Calculated properties

## ZrTi4N5 (Immm), +1% biaxial strain in the (001) plane
r²SCAN results
unit cell dimension a: 3.081 angstrom
unit-cell parameter b: 4.379 angstrom
lattice constant c: 15.17 angstrom
density: 5.724 g/cm3
average nearest-neighbor distance: 2.135 angstrom
shortest N–X distance (X in the first shell): 2.119 angstrom

## TiGeSi (F222), [100] axis strained uniaxially by +1.5%
PBEsol results
unit cell dimension a: 4.955 angstrom
unit-cell parameter b: 8.351 angstrom
lattice constant c: 8.598 angstrom
density: 5.548 g/cm3
average nearest-neighbor distance: 2.575 angstrom
shortest Si–X distance (X in the first shell): 2.574 angstrom